ωB97M-V//r2SCAN+rVV10 gives the reaction Si2H6 → SiH2(SiH3)* + H* on amorphous HfO2 surface with an OH density of 6.7 nm⁻² (surface cell area 1.19 nm²) (remark: not checked against measurements; one patch of a glass that a learned potential made; other bonds change too) an energy of the adsorbed products relative to the separated reactants, with surface annealing of -0.13 eV.
rev-vdW-DF2//r2SCAN+rVV10 gives the reaction [C7H5O2]* + Ru(tmm)(CO)3 → [C7H5O2]Ru(tmm)(CO)2* + CO (Ru(tmm)(CO)3 = tricarbonyl(trimethylenemethane)ruthenium) at a full inhibitor layer of benzoic acid (bound by PhCOOH → C7H5O2* + ½ H2; 1.9 per nm²) on clean (0001) surface of ruthenium (surface cell area 1.57 nm²) (remark: not checked against measurements) a ΔE, separated reactants → adsorbed products of 0.84 eV and an overall reaction energy, separated reactants to separated products of 1.00 eV.
HSE06-D3(BJ)//r2SCAN+rVV10 predicts that the reaction Ru(PhEt)* + H2 → Ru(H2)* + PhEt (with the co-reactant's H-H bond parted) on amorphous Si3N4 with 4.3 NH2 and 4.3 NH per nm², carrying the product of Ru(PhEt)(Et-chd) → Ru(PhEt)* + Et-chd (surface cell area 1.16 nm²) (remark: not checked against measurements; its edge-sharing tetrahedra may be unusually reactive; one patch of a glass that a learned potential made; the precursor's own reaction is doubtful; the reference surface relaxed to a lower form; the slab has a lower form; the surface rearranged as it relaxed) has an overall reaction energy, separated reactants to separated products of 0.31 eV.
r2SCAN+rVV10 predicts that the reaction MoCl5 → MoCl4* + Cl* at a full inhibitor layer of iodoethane (bound by EtI → C2H5* + I*; 2.6 per nm²), less one molecule per cell, on clean (110) surface of molybdenum (surface cell area 1.54 nm²) (remark: not checked against measurements; the inhibitors move aside, over an unknown barrier) has a ΔE, separated reactants → adsorbed products of -5.99 eV.
optB88-vdW//r2SCAN+rVV10 predicts that the reaction Mo(CO)6 → Mo(CO)5* + CO* at a full inhibitor layer of 3-hexyne (bound by hexyne → C6H9* + ½ H2; 2.8 per nm²) on bare TiN(100) surface (surface cell area 1.78 nm²) (remark: not checked against measurements; its electronic state is in doubt) has a ΔE, separated reactants → adsorbed products of 0.04 eV.
rev-vdW-DF2//r2SCAN+rVV10 predicts that the reaction Hf(NMe2)4 → Hf(NMe2)3* + NMe2* (Hf(NMe2)4 = tetrakis(dimethylamido)hafnium) at a full inhibitor layer of phenylphosphonic acid (bound by PhPO3H2 → PC6H6O3* + ½ H2; 2.0 per nm²) on clean (110) surface of tungsten (surface cell area 1.48 nm²) (remark: not checked against measurements; other bonds change too) has a ΔE, separated reactants → adsorbed products of -0.26 eV.
optB88-vdW//r2SCAN+rVV10 predicts that the reaction Mo(CO)6 → Mo(CO)5* + CO at a full inhibitor layer of octylphosphonic acid (bound by OctPO3H2 + OH* → PC8H18O3* + H2O; 4.1 per nm²), less one molecule per cell, on amorphous SiO2 surface with an OH density of 4.1 nm⁻² (surface cell area 1.45 nm²) (remark: not checked against measurements; one patch of a glass that a learned potential made; the reference layer relaxed to a lower form; the slab has a lower form) has a ΔE, separated reactants → adsorbed products of 0.69 eV.
rev-vdW-DF2//r2SCAN+rVV10 gives the reaction N-H* + RuCp2 → N-Ru(C5H5)* + CpH (RuCp2 = bis(cyclopentadienyl)ruthenium) on a-Si2N2O (NH2: 1.7 nm⁻², OH: 3.4 nm⁻², NH: 3.4 nm⁻²) (surface cell area 1.18 nm²) (remark: not checked against measurements; its edge-sharing tetrahedra may be unusually reactive; one patch of a glass that a learned potential made; the slab has a lower form) a ΔE, separated reactants → adsorbed products of 0.92 eV, an overall reaction energy, separated reactants to separated products of 2.60 eV and an energy required to desorb the gaseous product of 1.68 eV.